DFT results

PBEsol run on pyrite-type RuO₂, Si-on-Ru substitution, 1 out of 8 finished: DOS within ~0.4 eV of E_F = 0.573 states/eV per atom
HSE06 run on tetragonal LiAgSO₄ (space group I4̄) finished: calculated largest eigenvalue gap in the neighborhood of the Fermi level = 4.690 eV, calculated occupied-unoccupied gap = 4.690 eV